Calculated properties

We ran r2SCAN with HSE06 band edges on C(O) in PrNaO₂ (I4₁/amd, #141) (remark: further charges may be stable) and found that its FWHM at 300 K of the luminescence from hole capture by a centre of charge +3 is 0.59 eV.

We ran HSE06 on the SrCl₂·2H₂O(001) surface (C2/c, #15) (outermost layer H, subsurface O and H, from the bulk band edges) and found that its E_vac − E_CBM is 1.31 eV.